1. wurtzite aluminium nitride (space group #186), Mg–Y complex (Mg_Al–Y_Al), charge 0, spin 1/2, about Cs symmetry, nucleus: N with 3 Al at 1.84 to 1.86 Å and 1 Mg at 1.98 Å, 3.09 Å from the atom with the most spin, mean of 2 alike: r2SCAN on HSE06 geometries (remark: in a test radical the isotropic part was over 25% off the all-electron value) ¹⁴N isotropic hyperfine coupling constant 2.23 MHz, axial part b of the ¹⁴N hyperfine interaction (A∥ = a_iso + 2b) 2.28 MHz
2. wurtzite GaN (space group P63mc), Os on Ga's site, charge +2, spin 1/2, about Cs symmetry, nucleus: N with 1 Os at 1.96 Å and 3 Ga at 2.01 to 2.03 Å, 1.96 Å from the atom with the most spin: PBEsol on HSE06 geometries ¹⁴N isotropic hyperfine coupling constant 0.28 MHz, axial part b of the ¹⁴N hyperfine interaction (A∥ = a_iso + 2b) 3.39 MHz, e²Qq/h (¹⁴N) 1.39 MHz, net spin within the atom's Voronoi cell 0.063 electrons